First-principles data

Nb3Fe8Zn (R3m, rhombohedral) / DFT-r2SCAN / magnetic moment: 1.3 μ_B/atom